DD-PBE0 on HSE06 geometries run on wurtzite AlN, complex formed by substitutional scandium on the aluminum site and a vacancy on the aluminum sublattice (Sc_Al–V_Al), charge 0, spin 3/2, about Cs symmetry, nucleus: N with 2 Al at 1.83 Å and 1 Sc at 2.00 Å, 3.23 Å from the atom with the most spin finished: a_iso(¹⁴N) = 10.1 MHz, nitrogen-14 anisotropic hyperfine parameter (A∥ − a)/2 = 6.50 MHz, e²Qq/h (¹⁴N) = 3.41 MHz, integrated spin magnetization in the atom's Voronoi volume = 0.431 electrons
r²SCAN on HSE06 geometries run on bixbyite In2O3, complex formed by substitutional aluminum on the indium site and substitutional nitrogen on the oxygen site (Al_In–N_O), charge 0, spin 1/2, on the In site with 6 O at a mean 2.18 Å, about C1 symmetry, nucleus: O with 1 Al at 2.01 Å and 3 In at 2.21 to 2.26 Å, 2.68 Å from the atom with the most spin finished: e²qQ/h for ¹⁷O = 2.13 MHz, integrated spin magnetization in the atom's Voronoi volume = 0.069 electrons
DD-PBE0 on HSE06 geometries run on alpha-Al2O3, complex formed by substitutional germanium on the aluminum site and substitutional yttrium on the aluminum site (Ge_Al–Y_Al), charge 0, spin 1/2, about C3 symmetry, nucleus: Ge with 6 O at 1.98 to 2.12 Å, part of the defect and with the most spin (remark: this charge is never the stable one; the isotropic part lacks core polarization) finished: ⁷³Ge Fermi contact hyperfine interaction = -1697 MHz, ⁷³Ge axial hyperfine parameter b (defined by A∥ = a + 2b) = -0.46 MHz
r²SCAN run on amorphous In-Ga-Zn oxide (In:Ga:Zn = 4:1:1), O atom (bonded to 1 In, 1 Ga and 1 Zn; 3.44 Å from the defect) at interstitial H (charge -1; as a hydroxyl; nearest metals Zn at 2.4 Å, In at 2.7 Å, In at 3.1 Å, Ga at 3.1 Å and Ga at 3.2 Å) (remark: such values missed their lab check; a learned potential made the glass; it may ionize in a larger cell; metals trap two of the electrons, and in HSE06 such forms are almost never as stable as charge +1; includes a lasting rearrangement of the glass) finished: C_Q (e²qQ/h) of ¹⁷O = 3.99 MHz, electric-field-gradient (EFG) asymmetry η = 0.71
PBEsol on r²SCAN geometries run on hafnium nitride (HfN) (space group Fm-3m, No. 225), magnesium interstitial (Mg_i) (remark: not checked against measurements) finished: E_sol(Mg) vs. bulk Mg = 9.78 eV
LAK with a full core hole on r²SCAN geometries run on a-In-Ga-O (cation ratio In:Ga = 1:2), O atom (neighbours Ga at 1.87 Å (which has 5 O), Ga at 1.88 Å (4 O), In at 2.14 Å (6 O)), sample 2, generated by quenching, no defect introduced, smeared by 1 eV, energy axis anchored to the peak position measured for ZnO (remark: such values missed their lab check; a learned potential made the glass) finished: E_onset (O K-edge, σ = 0.25 Mb) = 532.71 eV, O K-edge XAS centroid (528–548 eV) = 538.38 eV, O K-edge NEXAFS peak position (1st of 3) = 534.2 eV, energy of the 2nd of 3 maxima in the oxygen K-edge X-ray absorption spectrum = 537.2 eV, hν at O K-edge XAS peak 3 of 3 = 542.8 eV
HSE06 on r²SCAN geometries run on amorphous In-Ga oxide (In:Ga = 2:1), O atom (bonded to 2 In and 1 Ga; 3.88 Å from the defect) at an O vacancy holding two H (charge +2; as one H on metal and a hydroxyl; the missing O was bonded to 1 In and 2 Ga; nearest metals Ga at 1.8 Å, Ga at 2.0 Å, In at 2.6 Å, In at 3.3 Å and In at 3.3 Å) (remark: such values missed their lab check; a learned potential made the glass; includes a lasting rearrangement of the glass) finished: C_Q (e²qQ/h) of ¹⁷O = 6.23 MHz
PBEsol on HSE06 geometries run on monoclinic HfO2 (space group P21/c), Sn on Hf's site next to W on Hf's site, charge -1, spin 1/2, about C1 symmetry, nucleus: O with 2 Hf at 2.01 to 2.09 Å and 1 Sn at 2.09 Å, 3.85 Å from the atom with the most spin (remark: this charge is never the stable one; may be spin-contaminated) finished: Fermi contact hyperfine coupling a_iso of ¹⁷O = 40.4 MHz, anisotropic part b of the ¹⁷O hyperfine interaction (A∥ = a_iso + 2b) = 5.33 MHz, e²qQ/h for ¹⁷O = -2.42 MHz, integrated spin magnetization in the atom's Voronoi volume = -0.036 electrons
PBEsol on HSE06 geometries run on zircon-type HfSiO4, complex formed by substitutional nitrogen on the oxygen site and substitutional nitrogen on the oxygen site (N_O–N_O), charge +1, spin 1/2, about C1 symmetry, nucleus: Hf with 6 O at 2.04 to 2.40 Å and 2 N at 2.14 to 2.25 Å, 2.14 Å from the atom with the most spin (remark: a lower, rearranged state exists) finished: integrated spin magnetization in the atom's Voronoi volume = 0.013 electrons
harmonic transition-state theory on rev-vdW-DF2 run on the reaction N2H4* → NH2NH* + H* on Mo(321) precovered with 1.2 PhEt per nm², 1.67 nm² cell, PhEt: ethylbenzene (remark: this method missed its lab check on clean surfaces' barriers; any barrier to entering the layer is left out) finished: log10 of the reactive sticking probability at 300 °C, assuming no blocking by the layer = 0.0
LAK on r²SCAN geometries run on a-In-Zn-O (cation ratio In:Zn = 1:5), In atom (neighbours O at 2.14, 2.19, 2.23 and 2.42 Å; nearest metal Zn at 3.07 Å; 2.22 Å from the defect) with the most spin in its sphere at an O vacancy holding one H (charge 0; as H on metal; the missing O was bonded to 3 In; nearest metals In at 2.1 Å, In at 2.2 Å, In at 2.8 Å, In at 3.5 Å and Zn at 3.6 Å) (remark: not checked against measurements; a learned potential made the glass; it may ionize in a larger cell; the isotropic part lacks core polarization; this form is never the stable one in HSE06) finished: isotropic hyperfine parameter a for In-115 = 6540 MHz, ¹¹⁵In hyperfine interaction along the principal axis of weakest coupling = 6450 MHz, ¹¹⁵In HFCC (intermediate-magnitude principal component) = 6454 MHz, principal value of A(¹¹⁵In) with the largest magnitude = 6715 MHz
RPBE//r²SCAN+rVV10 run on clean Ge(111)-2×2 with adatoms, reaction Si3H8(g) → Si2H5* + SiH3* (dissociative adsorption; Si2H5 goes to the Ge rest atom and SiH3 to the Ge adatom) at an adatom and the nearest rest atom (bare Ge and bare Ge), 1.66 nm² cell (remark: not checked against measurements) finished: adsorption energy prior to reaction, negative for binding = 0.27 eV, reaction energy ΔE, separated reactants → product = -0.45 eV
r²SCAN+rVV10 run on otherwise H-covered 4H-SiC(0001), reaction SiH3CH3(g) → SiH2CH3* + H* (dissociative adsorption) at two neighbouring top atoms (bare Si and bare Si), 0.98 nm² cell (remark: its electronic state is in doubt) finished: ΔZPE of reaction (separated reactants → product) = 0.09 eV
harmonic transition-state theory on optB88-vdW//rev-vdW-DF2 run on the reaction Mo(C6H6)* → Mo(cyclo[CCHCHCHCHCH])* + H* on Si-terminated Mo3Si(110) precovered with 17.7 Si per nm², 1.35 nm² cell (remark: the same calculation in rev-vdW-DF2 missed its lab check on clean surfaces' barriers; the surface itself rearranges; the layer rearranges into a lower form than its reference; the barrier may be far too high, as the path may not begin at the reactant's lowest pose; the search may have missed a lower arrangement of the layer; the barrier may be too low, as DFT didn't follow the whole path) finished: lg(k_rev/s⁻¹) at 300 °C, site-normalised, unit coverages = 0.8
r²SCAN run on a-Ga-Zn-O (cation ratio Ga:Zn = 5:1), Zn atom (with a share of the trapped electrons; neighbours O at 2.02, 2.02 and 2.03 Å; nearest metal Ga at 2.43 Å; 2.66 Å from the defect) at interstitial H (charge -1; as a hydroxyl; nearest metals Ga at 2.3 Å, Ga at 2.4 Å, Ga at 2.6 Å, Zn at 2.7 Å and Ga at 3.1 Å) (remark: a learned potential made the glass; metals trap two of the electrons) finished: excess s-electron population in the atomic sphere over that of the same atom in the absence of the defect = 0.10
PBEsol run on layered hexagonal (held flat) BeO with Mg on 50% of the cation sites, stress-free, one quasi-random Be24Mg24O48 cell (remark: not checked against measurements) finished: ΔE vs. wurtzite (B4) = 149.1 meV per formula unit